Within PET-OMat-S (machine-learned potential), CsCrSe2 (R-3m) (remark: without LO-TO splitting) is found to have an ω_max(Γ) of 239 cm-1.

Within PET-OMat-S (machine-learned potential), Al3NbMo4 (P4/mmm) (remark: without LO-TO splitting) is found to have an ω_max(Γ) of 353 cm-1.

Within PBEsol, RbCaClBr2 (Cmcm) (remark: without LO-TO splitting) is found to have an ω_max(Γ) of 234 cm-1.

Within MACE-MPA-0 (machine-learned potential), Pb2Cd5SeTe6 (R3m) (remark: without LO-TO splitting) is found to have an ω_max(Γ) of 138 cm-1.

Within SevenNet-0 (machine-learned potential), Sc2IrCoGa4 (Amm2) (remark: without LO-TO splitting) is found to have an ω_max(Γ) of 228 cm-1.

Zn3SSeTe (Imm2) was studied in MACE-MPA-0 (machine-learned potential) (remark: without LO-TO splitting), where its ω_max(Γ) equals 257 cm-1.

Within PET-OMAD-S (machine-learned potential), Zn4S2SeTe (Pm) (remark: without LO-TO splitting) is found to have an ω_max(Γ) of 306 cm-1.

Within PET-OMAD-S (machine-learned potential), CaIn2GeCl6 (R3) (remark: without LO-TO splitting) is found to have an ω_max(Γ) of 252 cm-1.

Ga3Al4P6Sb (R3m) was studied in PET-MAD-S 1.6 (machine-learned potential) (remark: without LO-TO splitting), where its ω_max(Γ) equals 472 cm-1.

Within PET-MAD-S 1.6+D3(BJ) (machine-learned potential), BeMg3S2Se2 (R3m) (remark: without LO-TO splitting) is found to have an ω_max(Γ) of 602 cm-1.

Within PET-OMat-S (machine-learned potential), Ba2AgTl4Al3 (P-4m2) (remark: without LO-TO splitting) is found to have an ω_max(Γ) of 226 cm-1.

Within PBEsol, Ag4Pb (C2/m) (remark: without LO-TO splitting) is found to have an ω_max(Γ) of 159 cm-1.